First-principles data

Formula & System & Theory & Shortest La–C bond length (central atom to ligand) [Å] & max. central atom-ligand distance d(La-C) [Å] & Smallest allyl-La-allyl angle [degrees] & Largest allyl-La-allyl angle [degrees] \\
\hline
gaseous La(allyl)3⁺ & doublet, cation of: tris(allyl)lanthanum & ωB97X-D3(BJ) & 2.574 & 3.099 & 109 & 113 \\